| Formula | Space group | System | Functional | N(E) within ~0.4 eV of EF [states/eV per atom] |
|---|---|---|---|---|
| SSe₃TiW | C2/m | under an applied pressure of 1.5 GPa | rev-vdW-DF2 | 0.616 |